Computed values

formula, functional, result
ClH2Si–F bond insertion by GaH, "OrbMol (a learned potential, on PBE0 structures)", insertion TS energy relative to isolated reactants 75.84 kJ/mol; energy of reaction -19.51 kJ/mol
H3C-GeH3 bond activation by insertion of B(OH), "OrbMol (a learned potential, on PBE0 structures)", insertion TS energy relative to isolated reactants 131.72 kJ/mol; energy of reaction -223.84 kJ/mol; singlet-triplet energy difference of the attacking reactant 276.15 kJ/mol
H3Si-SiF3 bond activation by insertion of BCl, "OrbMol (a learned potential, on PBE0 structures)", insertion TS energy relative to isolated reactants 26.10 kJ/mol; energy of reaction -220.32 kJ/mol; singlet-triplet energy difference of the attacking reactant 203.64 kJ/mol
H3Si-SiH3 bond activation by insertion of SiHCl, r²SCAN (PySCF), insertion TS energy relative to isolated reactants 1.86 kJ/mol; energy of reaction -202.61 kJ/mol; singlet-triplet energy difference of the attacking reactant 103.00 kJ/mol
the insertion of C(OH)(CH3) into H3C-GeH3, CCSD(T) at the basis limit, insertion TS energy relative to isolated reactants 73.83 kJ/mol; energy of reaction -236.08 kJ/mol; singlet-triplet energy difference of the attacking reactant 130.64 kJ/mol
H3Si-SiH3 bond activation by insertion of AlBr, "CCSD(T) (PySCF, jul-cc-pV(D+d)Z)", insertion TS energy relative to isolated reactants 153.01 kJ/mol; singlet-triplet energy difference of the attacking reactant 275.50 kJ/mol
H3C-GeH3 bond activation by insertion of CHCl, CCSD(T) at the basis limit, insertion TS energy relative to isolated reactants 39.86 kJ/mol; energy of reaction -352.36 kJ/mol; singlet-triplet energy difference of the attacking reactant 30.59 kJ/mol
H3Si-OCH3 bond activation by insertion of GaH, CCSD(T) at the basis limit, insertion TS energy relative to isolated reactants 49.60 kJ/mol; energy of reaction -54.90 kJ/mol
H3C-SiH3 bond activation by insertion of Ga(NH2), MP2 (Psi4), insertion TS energy relative to isolated reactants 170.00 kJ/mol; energy of reaction -38.11 kJ/mol; singlet-triplet energy difference of the attacking reactant 296.13 kJ/mol
H3C-SiH2OH bond activation by insertion of CHCl, "OrbMol (a learned potential, on PBE0 structures)", insertion TS energy relative to isolated reactants 12.84 kJ/mol; energy of reaction -352.80 kJ/mol; singlet-triplet energy difference of the attacking reactant 23.38 kJ/mol
H3C-GeH3 bond activation by insertion of CCl(SH), r²SCAN (PySCF), insertion TS energy relative to isolated reactants 81.59 kJ/mol; energy of reaction -236.21 kJ/mol; singlet-triplet energy difference of the attacking reactant 62.53 kJ/mol
H3C-SiH3 bond activation by insertion of SiH2, MP2 (PySCF), insertion TS energy relative to isolated reactants 40.72 kJ/mol; singlet-triplet energy difference of the attacking reactant 69.86 kJ/mol
H3C-SiH2SiH3 bond activation by insertion of CHF, "OrbMol (a learned potential, on PBE0 structures)", insertion TS energy relative to isolated reactants 15.97 kJ/mol; energy of reaction -326.88 kJ/mol; singlet-triplet energy difference of the attacking reactant 65.71 kJ/mol
H3Si-GeH3 bond activation by insertion of GeH(SiH3), "OrbMol (a learned potential, on PBE0 structures)", insertion TS energy relative to isolated reactants 3.44 kJ/mol; energy of reaction -197.20 kJ/mol; singlet-triplet energy difference of the attacking reactant 61.32 kJ/mol
H3Si-GeH3 bond activation by insertion of AlBr, CCSD(T) at the basis limit, insertion TS energy relative to isolated reactants 108.98 kJ/mol; energy of reaction -76.79 kJ/mol; singlet-triplet energy difference of the attacking reactant 277.34 kJ/mol
H3Si-SnH3 bond activation by insertion of AlCl, HSE06 (PySCF), insertion TS energy relative to isolated reactants 69.57 kJ/mol; energy of reaction -83.37 kJ/mol; singlet-triplet energy difference of the attacking reactant 269.79 kJ/mol
H3C-SiF3 bond activation by insertion of CHF, "OrbMol (a learned potential, on PBE0 structures)", insertion TS energy relative to isolated reactants 143.69 kJ/mol; energy of reaction -308.76 kJ/mol; singlet-triplet energy difference of the attacking reactant 65.71 kJ/mol
H3C-SiH3 bond activation by insertion of SiH(SiH3), "OrbMol (a learned potential, on PBE0 structures)", insertion TS energy relative to isolated reactants 29.58 kJ/mol; energy of reaction -214.95 kJ/mol; singlet-triplet energy difference of the attacking reactant 70.91 kJ/mol
Cl3Si-SnH3 bond activation by insertion of GaBr, MP2 (Psi4), insertion TS energy relative to isolated reactants 144.88 kJ/mol; energy of reaction -37.74 kJ/mol; singlet-triplet energy difference of the attacking reactant 335.18 kJ/mol
H3Si-SiH2OH bond activation by insertion of Al(CH3), CCSD(T) at the basis limit, insertion TS energy relative to isolated reactants 61.61 kJ/mol; energy of reaction -105.94 kJ/mol; singlet-triplet energy difference of the attacking reactant 205.22 kJ/mol
H3C-SiH3 bond activation by insertion of SiHCl, "OrbMol (a learned potential, on PBE0 structures)", insertion TS energy relative to isolated reactants 70.20 kJ/mol; energy of reaction -182.27 kJ/mol; singlet-triplet energy difference of the attacking reactant 157.89 kJ/mol
H3Si-SiH3 bond activation by insertion of CHCl, "ωB97M-V (Psi4, def2-TZVPD, basis: jun-cc-pV(T+d)Z)", insertion TS energy relative to isolated reactants -0.34 kJ/mol; energy of reaction -386.87 kJ/mol; singlet-triplet energy difference of the attacking reactant 30.07 kJ/mol
H3C-SiH2CH3 bond activation by insertion of C(OH)(CH3), "OrbMol (a learned potential, on PBE0 structures)", insertion TS energy relative to isolated reactants 32.12 kJ/mol; energy of reaction -223.92 kJ/mol; singlet-triplet energy difference of the attacking reactant 135.38 kJ/mol
H3Si-SiH3 bond activation by insertion of Al(SH), HSE06 (Psi4), insertion TS energy relative to isolated reactants 95.30 kJ/mol; energy of reaction -99.60 kJ/mol; singlet-triplet energy difference of the attacking reactant 209.19 kJ/mol